Calculated properties

ZrTe₂ (zirconium ditelluride) (space group P2₁/m, no. 11) by GGA-PBEsol (remark: without LO-TO splitting) => highest phonon wavenumber at q = 0 (without LO–TO splitting) 202 cm⁻¹
ordered Hf₀.₅Zr₀.₅Pd (space group Pmmm, no. 47) by HISS => bulk modulus 149 GPa